{"formula": "bare ruthenium(101̄0)", "case": "reaction Hf(NMe2)4 → Hf(NMe2)3* + NMe2* (Hf(NMe2)4 = tetrakis(dimethylamido)hafnium), 0.92 nm² cell, gas at 10 Pa", "xc": "transition-state theory on rev-vdW-DF2//r²SCAN+rVV10", "remark": "this method missed its lab check on sticking probabilities; crowded by its periodic images; its electronic state is in doubt; r2SCAN+rVV10's magnetism here may be an artefact; the product can fall back, so it assumes a further step that takes 1 s; with estimated vibrations", "log10 of the site-normalized net reaction rate in s⁻¹ at 150 °C, with competing channels neglected": -0.1, "log10 of the site-normalized net reaction rate in s⁻¹ at 250 °C, with competing channels neglected": -0.1, "log10 of the site-normalized net reaction rate in s⁻¹ at 350 °C, with competing channels neglected": -0.1, "log10 of the site-normalized net reaction rate in s⁻¹ at 450 °C, with competing channels neglected": -0.1}
{"formula": "amorphous HfO₂ film surface with an areal OH density of 6.7/nm²", "case": "tetrakis(dimethylamido)hafnium adsorbed on a full inhibitor layer of FC6H4NH2 (bound by FC6H4NH2 + OH* → C6H5NF* + H2O; 3.3 per nm²), less one molecule per cell,, 1.19 nm² cell, gas at 10 Pa", "xc": "transition-state theory on optB88-vdW//r²SCAN+rVV10", "remark": "not checked against measurements; one patch of a glass that a learned potential made; with estimated vibrations", "lg θ_eq for molecular adsorption at 250 °C, with no reactions considered": -2.4}
{"formula": "bare tungsten(110)", "case": "bis(acetylacetonato)dioxomolybdenum adsorbed on a full inhibitor layer of acetylacetone (enol) (bound by Hacac → C5H7O2* + ½ H2; 2.7 per nm²), 1.48 nm² cell", "xc": "transition-state theory on r²SCAN+rVV10", "remark": "not checked against measurements; with estimated vibrations", "Arrhenius activation energy of molecular desorption at 250 °C [eV]": 0.81, "log10(ν_des / s⁻¹) for desorption of the intact molecule at 250 °C": 18.6, "log10[k_des,mol (s⁻¹)] at 150 °C": 8.9, "log10[k_des,mol (s⁻¹)] at 250 °C": 10.8, "log10[k_des,mol (s⁻¹)] at 350 °C": 12.0}
{"formula": "amorphous SiO2 with 4.1 OH per nm², carrying the product of O-H* + Ru(acac)2(CO)2 → O-Ru(acac)(CO)2* + Hacac", "case": "H2 adsorbed, 1.45 nm² cell, gas at 10 Pa", "xc": "transition-state theory on r²SCAN+rVV10", "remark": "not checked against measurements; one patch of a glass that a learned potential made; the precursor's own reaction is doubtful; the slab has a lower form", "lg θ_eq for molecular adsorption at 250 °C, with no reactions considered": -3.8}
{"formula": "bare Cu(111)", "case": "reaction Ru(EtCp)2 → C14H17Ru* + H* (by C-H scission; Ru(EtCp)2 = bis(ethylcyclopentadienyl)ruthenium) at a full inhibitor layer of (dimethylamino)dimethyl(octyl)silane (bound by SiMe2(nOct)(NMe2) → SiC12H28N* + ½ H2; 1.3 per nm²), 1.48 nm² cell", "xc": "r²SCAN+rVV10", "remark": "an unconfirmed saddle; the inhibitors move aside, over an unknown barrier", "length of the reacting C–H bond in the transition-state structure [Å]": 1.62, "length of the reacting H–Cu bond in the transition-state structure [Å]": 1.74, "length of the reacting C–Cu bond in the transition-state structure [Å]": 2.05}
{"formula": "bare TiN(100)", "case": "H2 adsorbed on a full inhibitor layer of trichloro(propyl)silane (bound by Si(nPr)Cl3 → SiC3H7Cl2* + Cl*; 1.7 per nm²), 1.78 nm² cell, gas at 10 Pa", "xc": "transition-state theory on rev-vdW-DF2//r²SCAN+rVV10", "remark": "r2SCAN+rVV10 missed its lab check on layers' densities and losses", "lg θ_eq for molecular adsorption at 250 °C, with no reactions considered": -7.8}